Simulation summary

K2SeBr2Cl4 (No. 87) by r2SCAN+rVV10 -> low-frequency dielectric constant 7.9
Li2O2 (No. 189) by DFT-r2SCAN -> low-frequency dielectric constant 8.4
SnSO4 (P21/m) by r2SCAN+rVV10 -> low-frequency dielectric constant 18.8
K2(ClF4)(HF2) (C2/m) by DFT-HSE06 -> low-frequency dielectric constant 8.2
α-cristobalite AlPO4 by DFT-r2SCAN -> low-frequency dielectric constant 3.8; vs experiment: AlPO4 (phase not stated): static permittivity 3 (microwave dielectric ceramic)
NbCuTl2Te4 (No. 5) by r2SCAN+rVV10 -> low-frequency dielectric constant 21.9
Ba2ZnMoO6 (Fm-3m) by DFT-r2SCAN -> low-frequency dielectric constant 38.6
BeK2Se2 (No. 72) by r2SCAN+rVV10 -> low-frequency dielectric constant 7.1
Zr3Ac2O9 (No. 2) by DFT-r2SCAN -> low-frequency dielectric constant 32.8
ReNaO4 (No. 121) by DFT-r2SCAN -> low-frequency dielectric constant 5.4
HfCu2K2Te4 (No. 21) by r2SCAN+rVV10 -> low-frequency dielectric constant 9.2
RbB2F7 (No. 7) by r2SCAN+rVV10 -> low-frequency dielectric constant 4.3
AuNaTe (No. 62) by DFT-r2SCAN -> low-frequency dielectric constant 9.6
CoSrNaH6 (No. 216) by DFT-r2SCAN -> low-frequency dielectric constant 8.0
CdCl (No. 71) by r2SCAN+rVV10 -> low-frequency dielectric constant 12.8
NbKO3 (No. 148) by DFT-HSE06 -> low-frequency dielectric constant 11.7; vs experiment: NbKO3 (perovskite, Amm2): static permittivity 700 (298 K)